tetragonal ordered Cd0.5Hg0.5O in P4/mmm, No. 123, uniaxial strain ∥ [100]: +0.75% by SevenNet-l3i5 (machine-learned potential) -> strain energy per atom 0.214 meV atom⁻¹, σ (uniaxial, tension positive) 0.636 GPa
Au2Pb in Fd-3m, -0.8% biaxial strain in the (001) plane by EAM (force field) -> strain energy per atom 0.789 meV atom⁻¹, average in-plane normal stress (+ tensile, − compressive) -0.755 GPa
tetragonal Ga3P2As in P-4m2, No. 115, uniaxial strain ∥ [100]: +1.5% by PBEsol -> strain energy per atom 1.772 meV atom⁻¹, σ (uniaxial, tension positive) 1.876 GPa
monoclinic ordered Si0.5Ge0.375Sn0.125 in Pm, No. 6, +1% isotropic strain within the (001) plane by PET-OMat-S (machine-learned potential) -> strain energy per atom 2.139 meV atom⁻¹, average in-plane normal stress (+ tensile, − compressive) 1.453 GPa
trigonal Al2Ga4P3As3 in P3m1, No. 156, uniaxial strain ∥ [11-20]: -1% by GFN1-xTB (tight binding) -> strain energy per atom 0.615 meV atom⁻¹, σ (uniaxial, tension positive) -0.913 GPa
rhombohedral InY3N4 in R-3m, No. 166, -2.4% isotropic strain within the (0001) plane by PBE -> strain energy per atom 19.44 meV atom⁻¹, average in-plane normal stress (+ tensile, − compressive) -9.414 GPa
Sn4S3Se2Te3 in Pm, -3.6% uniaxial strain along [010] by vdW-DF2 (remark: doubtful: it includes the strain energy of another functional's geometry) -> strain energy per atom 25.38 meV atom⁻¹
trigonal ordered Mg0.5Zn0.5O in P3m1, No. 156, uniaxially strained by -2.4% along [11-20], zero transverse strain by PET-OMAD-S (machine-learned potential) -> strain energy per atom 4.237 meV atom⁻¹, σ (uniaxial, tension positive) -4.819 GPa
orthorhombic PtSr2O2S2 in Imm2, No. 44, uniaxial strain ∥ [001]: -1% by PBE -> strain energy per atom 1.031 meV atom⁻¹, σ (uniaxial, tension positive) -1.586 GPa
orthorhombic ordered Ge0.5Si0.5O2 in Cmmm, No. 65, uniaxial strain ∥ [100]: -2% by rigid-ion Morse (force field) -> strain energy per atom 4.024 meV atom⁻¹, σ (uniaxial, tension positive) -7.476 GPa
Cd2HgTe3 in I-4m2, -2.4% biaxial strain in the (001) plane by WC -> strain energy per atom 5.469 meV atom⁻¹, average in-plane normal stress (+ tensile, − compressive) -1.105 GPa
hexagonal Ag3Ca3SbPAs in P-6, No. 174, -1% isotropic strain within the (0001) plane by PBEsol -> strain energy per atom 1.684 meV atom⁻¹, average in-plane normal stress (+ tensile, − compressive) -1.239 GPa